DFT results

[r²SCAN] Cr₅B₂ in Cmmm, #65: largest atomic moment = 2.41 μB, magnetisation = 0.03 T, size of the spin polarisation at Fermi level = 1 %
[HSE] Re₂LaKO₆ in Cmmm, #65: largest atomic moment = 1.22 μB, magnetisation = 0.00 T, lead of parallel spins over the best other order = -455 meV per magnetic atom
[r²SCAN] NiMnCrNbTi in P4/mmm, #123 (remark: the magnetic order is undecided): largest atomic moment = 3.13 μB, magnetisation = 0.48 T, size of the spin polarisation at Fermi level = 35 %, lead of parallel spins over the best other order = 1 meV per magnetic atom
[r2SCAN+U+rVV10] Cr2(CO3)3 in P-3c1: largest atomic moment = 2.39 μB, magnetisation = 0.00 T, lead of parallel spins over the best other order = -1.4 meV per magnetic atom
[r2SCAN+U] MoInO₃ in R3c, #161 (remark: the magnetic order is undecided): largest atomic moment = 1.82 μB, magnetisation = 0.56 T, lead of parallel spins over the best other order = 0.0 meV per magnetic atom
[r2SCAN+rVV10] Mo₂ZrO₇ in Pc, #7: largest atomic moment = 0.19 μB, magnetisation = 0.00 T, size of the spin polarisation at Fermi level = 0.00 %
[r2SCANh] CoZnO₂ in Pna2₁, #33: largest atomic moment = 2.45 μB, magnetisation = 0.00 T, lead of parallel spins over the best other order = -30 meV per magnetic atom
[r2SCAN+U+rVV10] FeBi₂O₅ in I4₁/a, #88: largest atomic moment = 3.94 μB, magnetisation = 0.00 T, lead of parallel spins over the best other order = -75 meV per magnetic atom